Calculated properties

When the monocation [Al(HSO3)(OH)(H2O)4]⁺ in water solution (octahedral, singlet, ligand bound by 1 O, protonated at O; ligand, in any protonation state: sulfite) is calculated with ωB97M-V/SMD//B3LYP-D4 with no outer waters, the Wiberg bond order from Al to the ligand's O is 0.47, the Wiberg bond order from Al to hydroxide is 0.51, the lowest Wiberg bond order from Al to water is 0.33 and the highest Wiberg bond order from Al to water is 0.35.